| compound | space group | system | theory | remark | theoretical min. direct gap [eV] |
|---|---|---|---|---|---|
| SnSb2Te4 | R-3m | -1.5% uniaxial strain along [1-100] | GW (G0W0 from r²SCAN) | - | 0.432 |
| MgHg2Zn3Te6 | P3m1 | -3.6% biaxial strain in (10-10), no Poisson relaxation | LDA | - | 0.502 |
| ordered Cd0.2Hg0.4Zn0.4S | R3m | under an applied pressure of 8 GPa | r²SCAN | - | 0.769 |
| PbCd3S4 | Pm | biaxial ε∥ = +1.5%, (001) plane | TM | doubtful: it relaxed to a cell whose proportions differ from the given one's by over 8% | 1.700 |